Computed values

Task: estimate the RPBE-D3//r2SCAN+rVV10 result for adsorption structure of AlCl3 on bare, non-hydroxylated m-HfO2(-111) (0.76 intact molecules per nm²) (remark: not checked against measurements; counts from the monomer, though the vapour can be largely dimers).
Answer: adsorption energy (negative if bound) -2.93 eV

Q: What does ωB97M-V//r2SCAN+rVV10 give for Al(NMe2)3 adsorbed on α-cristobalite SiO2(101) with 2.4 OSiMe3 and 2.4 OH per nm² (0.61 intact molecules per nm²) (remark: not checked against measurements; distant slab atoms move, so it may depend on the cell's size; one of several forms of this termination; counts from the monomer, though the vapour can be largely dimers)?
A: The adsorption energy (negative if bound) is -1.04 eV.

Task: estimate the ωB97M-V//r2SCAN+rVV10 result for Ga(tBu)3 adsorbed on hydroxylated α-Al2O3(0001), with 15.3 bridging OH per nm² (coverage 0.73 per nm², intact) (remark: not checked against measurements).
Answer: adsorption energy (negative if bound) -1.00 eV

Q: What does rev-vdW-DF2 give for Al(C2H5)2(dmap) adsorbed on Al-terminated θ-CuAl2(001) (dmap: 1-dimethylamino-2-propoxide) (remark: this method missed its lab check)?
A: The adsorption energy (negative if bound) is -1.80 eV and the formation energy (against Al(s), CH4(g), H2O(g), NH3(g) and H2(g)) is 3.99 eV.